Calculated properties

Q: What does hybrid DFT (HSE06) give for Al at the Sn position paired with Al at the Sn position in rutile SnO2 (charge -1, spin 1/2, about Cs symmetry, nucleus: Sn with 6 O at 2.04 to 2.21 Å, 2.21 Å from the atom with the most spin)?
A: The atomic spin population (Voronoi partitioning) is -0.007 electrons, the s-projected spin magnetization within the atom's PAW sphere is -0.003 electrons, the PAW-sphere p spin population of the atom is -0.007 electrons, the integrated d spin density inside the atomic PAW sphere is -0.002 electrons and the N_f↑ − N_f↓ in the atom's PAW sphere is 0.001 electrons.

Q: What does HISS give for S at the site of a nitrogen dangling bond with three Ga neighbours, near the interface of Si3N4 grown on the polar faces of GaN (interface 2 (Si3N4 on N-polar GaN(000-1)), 1.1 Å into the GaN) (remark: one site in one model; shallow levels aren't counted)?
A: The thermodynamically stable charge state for all Fermi levels in the GaN gap is 0.00 e.

Q: What does DFT (r2SCAN) give for crystalline germanium (Fd-3m) with 3.4×10²⁰ cm⁻³ of beryllium impurities occupying 0.781% of the lattice sites (neutral dopants in a periodic supercell, undoped r2SCAN lattice parameters, without SOC, CBM taken at L) (remark: not checked against measurements)?
A: The ratio of doped to pristine band group velocity at the Fermi level, with supercell folding corrected for is 0.99, the unfolded spectral weight at the Fermi wave vector k_F is 89 %, the Be contribution to the band at the Fermi level is 1.8 % and the site-projected band weight at the Fermi surface (replaced atom, before doping) is 0.8 %.

Q: What does r²SCAN+rVV10 give for the etch step Br2(g) → Br (on 1 As) + Br (on 1 In) (Br2 breaking its Br-Br bond) on bare (110) surface of InAs (1.57 nm² slab model) (remark: not checked against measurements; a barrierless path may exist; the saddle may be that of another motion)?
A: The E(TS) − E(adsorbed reactants) is 0.06 eV, the transition-state energy minus the sum of the isolated reactant energies is -0.82 eV and the E_a (reverse) is 1.65 eV.

Q: What does a mean-field microkinetic model on RPBE//rev-vdW-DF2 (worse than guessing on published processes) give for thermal ALD of Ir on Ir(211) from Ir(cod)Cp, then H2 (doses: 10 Pa for 2 s then 100 Pa for 10 s, with 5 s purges, cod: 1,5-cyclooctadiene) (remark: this model missed its lab check; every site acts as a step edge in the model; the precursor already loosens a ligand as it lands; the model has no sink for the precursor's carbon, so any that stays limits growth)?
A: The minimum ALD-window substrate temperature (50–400 °C scanned) is 275 °C.

Task: estimate the r²SCAN+rVV10 + harmonic transition-state theory result for V_O near the interface of amorphous SiO2 deposited on monolayer MoS2 (8.0 Å into the amorphous SiO2 from interface 1, total charge +1, reaction: Si-H-Si → Si-Si + H on a nearby anion) (remark: one path at one site in one model; may include a change elsewhere in the stack; the products have a lower arrangement; only H's modes are counted; no tunnelling; not checked against measurements).
Answer: reverse H/D kinetic isotope effect at 125 °C 4.2 and reverse H/D kinetic isotope effect at 400 °C 2.4

Q: What does hybrid DFT (HSE06) give for C at the N position paired with S at the N position in BN (F-43m) (charge +1, spin 1/2, about Cs symmetry, nucleus: N with 4 B at 1.55 to 1.58 Å, 2.56 Å from the atom with the most spin)?
A: The ¹⁴N HFC principal value A_ii (lowest in magnitude) is 3.65 MHz, the intermediate-magnitude principal value of the ¹⁴N hyperfine tensor is 3.68 MHz, the principal ¹⁴N hyperfine coupling constant of largest magnitude is 16.0 MHz and the part of the ¹⁴N hyperfine constant a_iso due to core-electron spin polarization is -3.78 MHz.

Q: What does HSE06-D3(BJ)//r²SCAN+rVV10 give for the ligand transfer O* + GeF4 → O-GeF3* + F*, which hands F to a top Zn atom (originally bonded to 3 O) on unmodified (10-10) surface of B4-type (wurtzite) ZnO (A = 1.34 nm² per surface cell) (remark: not checked against measurements; a higher saddle may lie on the way; the saddle covers only a later part of the step; the saddle covers only part of the step)?
A: The E_b,rev is 0.43 eV.

Q: What does HSE06-D3(BJ)//r²SCAN+rVV10 with a CCSD(T) cluster correction give for the reaction Ge-O-H* + TiCl4 → Ge-O-TiCl3* + HCl (next cycle's ligand exchange; following O-H* + GeCl4 → O-GeCl3* + HCl and then O-GeCl3* + H2O → O-GeCl2(OH)* + HCl and then O-GeCl2(OH)* + H2O → O-GeCl(OH)2* + HCl and then O-GeCl(OH)2* + H2O → O-Ge(OH)3* + HCl; the grafted Ge is bonded to one O of the surface) on α-cristobalite SiO2(101) with 4.9 single silanols per nm² (1.63 nm² cell) (remark: r2SCAN+rVV10 missed its lab check on barriers)?
A: The E(TS) − E(adsorbed reactants) is 0.87 eV, the energy of the activated complex with the isolated reactants taken as zero is 0.01 eV, the reverse energy barrier from the product state before desorption is 0.94 eV and the overall E_a (max. rise from any state to a later state, incl. desorption) is 0.87 eV.

Q: What does LAK on r²SCAN geometries give for an O atom (bonded to 1 In, 1 Ga and 1 Zn; 2.93 Å from the defect) at an O vacancy with one H 2.7 Å away (charge -1; as H on metal; the missing O was bonded to 1 In, 1 Ga and 1 Zn; the metals nearest to the vacant site are Zn at 1.8 Å, In at 1.8 Å, In at 2.8 Å, In at 2.9 Å and Ga at 3.1 Å) in amorphous 4:2:3 indium-gallium-zinc oxide (remark: such values missed their lab check; a learned potential made the glass; metals trap two of the electrons, and in HSE06 such forms are almost never as stable as charge +1)?
A: The ¹⁷O NMR quadrupolar coupling parameter C_Q is 5.58 MHz.

Task: estimate the RPBE on r²SCAN geometries result for Sc solute in HfN (Fm-3m) (chemical potentials bounded by the elemental phases or spontaneous vacancy formation, competing compounds not considered) (remark: the same calculation in r2SCAN missed its lab check).
Answer: activation energy for Hf-vacancy-mediated diffusion at equilibrium under Hf-rich conditions, referenced to the most stable site 5.13 eV and equilibrium E_a for Hf-vacancy-assisted diffusion from the ground-state site, N-rich 4.36 eV

Q: What does DD-RSH-CAM give for Bi at the Cd position in Mg3CdTe4 (P-43m) (ordered alloy)?
A: The PL FWHM (300 K, hole capture, initial charge 0) is 0.50 eV.

Task: estimate the r²SCAN+rVV10 result for the reaction AsH* → As* + H* (decomposition of an adsorbed fragment; the group's H moves to a surface Ge atom that is bonded to its site) bridging neighbouring atoms of two dimers in one row (Ge and Ge) on Si(001)-2×1 surface terminated by a top layer of Ge, otherwise free of adsorbates (lateral cell size 2.36 nm²).
Answer: zero-point-energy contribution to the activation barrier -0.07 eV and zero-point correction to the reaction energy 0.01 eV

Q: What does optB88-vdW//rev-vdW-DF2 give for the reaction TaI5(g) + (CH3)2NNH2(g) → TaN(s) + HCN(g) + 2 H2(g) + 5/2 I2(g) + CH3(g) (remark: this method missed its lab check, putting depositions too far uphill)?
A: The reaction energy without zero-point or thermal corrections is 3.83 eV, the reaction free energy ΔG(T = 200 °C, p_i = 1 bar for each gas) is 0.28 eV, the reaction free energy ΔG(T = 300 °C, p_i = 1 bar for each gas) is -0.32 eV and the reaction free energy ΔG(T = 400 °C, p_i = 1 bar for each gas) is -0.91 eV.

Task: estimate the PBEsol (partly with r²SCAN force constants) + T-matrix and Boltzmann transport result for Bi at the Mg position in MgO (Fm-3m) (q = +3, n_def = 1 × 10²⁰ cm⁻³, no scattering by free carriers) (remark: the same calculation in r2SCAN missed its lab check on dopants that give free carriers; the defect's scattering is probably a little low).
Answer: κ_L (300 K, boundary MFP 20 nm) 14.8 W/mK, κ_L (300 K, boundary MFP 100 nm) 21.2 W/mK and κ_L (300 K, boundary MFP 1000 nm) 26.3 W/mK

Q: What does transition-state theory on r²SCAN+rVV10 give for the ligand transfer F* + GaCl3 → Cl* + GaFCl2, which hands Cl to a top Zr atom (originally bonded to 6 F) on (-111)-oriented β-ZrF4 surface (A = 1.80 nm² per surface cell) (remark: this method missed its lab check on barriers; a higher saddle may lie on the way; a lower path may exist; the barrier may be largely the molecule's release from another site; the products lie above the transition state)?
A: The log10(rate/s⁻¹) per free site, from the gas at 1 Torr and 250 °C is 4.4, the log10(rate/s⁻¹) per free site, from the gas at 1 Torr and 350 °C is 3.7, the log10 of the surface reaction rate constant in s⁻¹ at 150 °C, from the adsorbed state is 4.7, the log10 of the surface reaction rate constant in s⁻¹ at 250 °C, from the adsorbed state is 6.1 and the log10 of the surface reaction rate constant in s⁻¹ at 350 °C, from the adsorbed state is 7.1.

Task: estimate the rev-vdW-DF2 result for the reaction Cu(CH3C(CH2)CH3)* → Cu* + CH3C(CH2)CH3* on Al/Cu-terminated η2-CuAl(001) (axes b < c < a) (remark: this method puts whole depositions too far uphill).
Answer: Δ_rE for separately adsorbed species -0.08 eV

Task: estimate the G0W0@ωB97X-D3(BJ)//ωB97X-D3(BJ) result for gaseous [AlMe2Cl]2 (name: chlorodimethylaluminium dimer).
Answer: BE of occupied level 1 (levels counted from the highest, degeneracies grouped) 10.1 eV

Q: What does harmonic transition-state theory on RPBE//rev-vdW-DF2 give for the reaction HCOOH* → CHOH* + O* on Mo(110) precovered with 2.9 (CH3)3CN per nm² (1.75 nm² cell) (remark: any barrier to entering the layer is left out)?
A: The base-10 logarithm of the reaction probability per incident gas molecule at 300 °C, if not blocked by the layer is -8.8.

Task: estimate the r²SCAN+rVV10 result for the reaction O-H* + SiF4 → O-SiF3* + HF (first ligand exchange) on hydroxylated α-Al2O3(0001), with 15.3 bridging OH per nm² (1.37 nm² cell).
Answer: length of the newly formed Si–O bond in the product 1.58 Å

Q: What does LC-ωPBE-D3(BJ)/SMD//B3LYP-D4 give for the aqueous cleavage of the Ti-N bond of TiF3-NHTi(OH)3 (a cluster model of the oxidised surface of a nitride of Ti) by H2O2 (keeping its O-O bond) (3 further explicit waters, etchant at 1 mol/L, a path on which the metal first binds the new group) (remark: this method missed its lab check; the metal has fewer neighbors than in many solids, so may react far more easily than its film; the metal may hold too few waters; ωB97M-V's barriers on metals are below measured ones; forms with a further bridge, which can be much lower, were left out)?
A: The free energy of activation ΔG_act (25 °C, max. rise from reactants or any prior minimum) is 26.2 kJ/mol and the log10 of the per-bond transition state theory rate in s⁻¹ at 25 °C in 1 M etchant is 8.2.

Task: estimate the r²SCAN+rVV10 result for polar orthorhombic (Pca21) Hf0.75Zr0.25O2 with Ge on 6.25% of the cation sites (unstressed, a single quasi-random Hf23Zr7Ge2O64 supercell, uniform P reversal in which polar and spacer layers trade places) (remark: not checked against measurements).
Answer: reaction energy of polarization switching, E_final − E_initial, without dopant rearrangement -1.9 meV per formula unit and half the switched polarization along c 44.6 μC/cm²

Task: estimate the HSE06 ΔSCF on r²SCAN+rVV10 geometries result for a surface Ge atom (bonded to 4 Ge, and to Hf of the adsorbate; 1.8 Å below the adsorbate-free surface's top heavy atom) beside the adsorbed product of the step Hf(NMe2)3* → Hf(NMe2)2* + NMe2* (earlier: Hf(NMe2)4 dissociates at its bond to NMe2) on adsorbate-free Ge(100) with buckled Ge-Ge dimers in a p(2×2) arrangement (0.78 nm⁻² coverage) (remark: its lab check passed, but had no case like this; a 3p hole stands in for the 3d one; the product may have lower forms).
Answer: Ge 3d5/2 BE (vs. E_vac of the adsorbate-free surface, one-point calibration to experiment) 33.96 eV and Ge 3d5/2 BE shift from the substrate signal 0.14 eV

Q: What does optB88-vdW//rev-vdW-DF2 give for the reaction BH2OC(CH3)(CHC(CH3)(O))* → acac* + BH2* on Ru(0001) (acac: acetylacetonate) (remark: the same calculation in rev-vdW-DF2 missed its lab check; a lower, chelated state may have been missed)?
A: The activation energy from the adsorbed reactant is 1.01 eV.

Task: estimate the HISS result for Zn substituting for Al near the a-Al2O3/a-InGaZnO4 interface (2.0 Å into the amorphous Al2O3 from interface 2, at a site bonded to 4 O, Fermi level at the VBM of amorphous InGaZnO4, against hcp Zn and fcc Al) (remark: one site in one model; not converged with the cell's size; a hybrid's energy for a metal is a doubtful reference; not checked against measurements).
Answer: E^f (q = +1) 4.98 eV

Q: What does r²SCAN with half a core hole give for an O atom (neighbours Ga at 1.85 Å (which has 4 O), Zn at 2.06 Å (5 O), In at 2.18 Å (5 O); 1.74 Å from the defect) at an O vacancy (charge +2; the missing O was bonded to 2 In and 2 Zn; nearest metals In at 2.0 Å, Zn at 2.5 Å, In at 2.6 Å, Zn at 3.1 Å and Zn at 3.3 Å) in amorphous InGaZnO4 of low density (5.53 g/cm³) (1 eV broadening, energy scale calibrated to ZnO's measured peak) (remark: such values missed their lab check; a learned potential made the glass; includes a lasting rearrangement of the glass)?
A: The O K-edge absorption onset at a cross section of 0.25 Mb is 531.46 eV, the intensity-weighted mean energy of the O K-edge absorption (528–548 eV) is 538.43 eV, the position of the 1st of 3 absorption peaks at the O K edge is 534.2 eV, the hν at the 2nd of 3 O K-edge absorption maxima is 540.0 eV and the photon energy at the 3rd of 3 O K-edge absorption maxima is 543.6 eV.

Task: estimate the DFT (r2SCAN) result for an O atom (bonded to 2 Ga and 1 Zn; 3.25 Å from the defect) at an O vacancy with one H 3.9 Å away (charge -1; as H on metal; the missing O was bonded to 4 Zn; the metals nearest to the vacant site are Zn at 1.6 Å, Zn at 1.8 Å, Zn at 1.9 Å, Zn at 2.1 Å and Zn at 2.9 Å) in Ga-Zn-O in the amorphous phase (Ga:Zn at. ratio 1:2) (remark: such values missed their lab check; a learned potential made the glass; it may ionize in a larger cell; metals trap two of the electrons, and in HSE06 such forms are almost never as stable as charge +1).
Answer: ¹⁷O NMR quadrupolar coupling parameter C_Q 5.18 MHz and asymmetry parameter of the nuclear quadrupole interaction 0.25

Task: estimate the RPBE result for Al replacing Mo at the coincidence heterointerface of the tetragonal polymorph of MoSi2, (110) face, and the N-terminated (0001) face of WC-prototype TaN (interfacial solute density of one atom per 0.71 nm², 4:9 surface cells in coincidence at 0.1°, TaN side strained by 2.8% and 2.5%) (remark: the same calculation in r2SCAN missed its lab check; an idealized interface, with no sites tried inside the TaN; a lower, rearranged form isn't counted; the fracture surfaces are metastable).
Answer: ΔW_sep per solute atom (Rice-Wang), solute on the MoSi2 fracture surface, negative for embrittlement -0.20 eV

Q: What does PBE0-D3(BJ)//ωB97X-D3(BJ) give for the gas-phase protolysis IrCl3 + (CH3)3CNH2 → Ir((CH3)3CNH)Cl2 + HCl (remark: the same calculation in ωB97M-V missed its lab check on activation energies; strong spin-orbit coupling is left out)?
A: The enthalpic barrier at 298 K from infinitely separated reactants along the triplet reaction path is -20.7 kJ/mol.

Task: estimate the r²SCAN+rVV10 result for the ligand transfer F* + AlCl(CH3)2 → Cl* + AlF(CH3)2, which hands Cl to a top Zn atom (originally bonded to 5 F; already with 1 Cl in place of as many F) on ZnF2 (110) (A = 1.65 nm² per surface cell) (remark: this method missed its lab check on barriers; a higher saddle may lie on the way; a lower path may exist; other bonds change too; the product has a lower form).
Answer: overall activation barrier including product desorption (maximum energy increase from any state to a subsequent one) 2.67 eV

Task: estimate the B3LYP-D4/C-PCM result for the aqueous oxidation of the Si-Ge bond of Si(OH)3-GeH3 (a cluster model of SiGe) by ClO⁻ (3 further explicit waters, etchant at 1 mol/L, one-step oxidation) (remark: this method missed its lab check; only the oxidant's O transfer was searched, and its Cl transfer may be much faster; ωB97M-V's barriers for Ge and SiGe are far above those from measured etch rates).
Answer: increase in Gibbs energy at 25 °C across the pair of points setting the barrier in ωB97M-V 46.7 kJ/mol

Q: What does DFT (r2SCAN) give for interstitial H near the interface of amorphous Al2O3 on ZnO(11-20) (2.7 Å into the amorphous Al2O3 from interface 1, bonded to 1 O at charge +1, bonded to 2 Al at charge -1) (remark: one site in one model; shallow levels aren't counted)?
A: The thermodynamically stable charge state for all Fermi levels in the ZnO gap is 1 e.